Simulation summary

Within r2SCAN meta-GGA, Mo₂NiPd₆ in Fmmm is found to have a ρλ product along the least favorable axis of 16.3 ×10⁻¹⁶ Ω m² and a transport spin polarization of 17 %.

Na3In3IrO8 in R-3m was studied in r2SCAN meta-GGA, where its hole effective density of states (Nv) at 300 K equals 4.1e+20 per cm³, its energy separation to the next valence band of the same spin equals 0.12 eV and its energy spacing ΔE between the α- and β-spin valence-band tops equals 0.25 eV.

Within r2SCAN meta-GGA, Ti₂GaAl₂ in P4/m is found to have a Ti-3d N(EF) per eV per Ti atom of 1.02, a Ga-4s N(EF) per eV per Ga atom of 0.021, a Ga-4p N(EF) per eV per Ga atom of 0.21 and an Al-3p N(EF) per eV per Al atom of 0.15.

Within r2SCAN meta-GGA, Ta₂AlB₆ in P6/mmm is found to have an Al quadrupolar coupling constant CQ (absolute value) of 2.79 MHz, a position of the highest-frequency peak in the aluminum NQR spectrum of 0.838 MHz, a boron electric field gradient (Vzz) of 0.31 ×10²¹ V/m², a (Vxx − Vyy)/Vzz at the B site of 0.98, a B quadrupolar coupling constant CQ (absolute value) of 0.300 MHz and a position of the highest-frequency peak in the boron NQR spectrum of 0.172 MHz.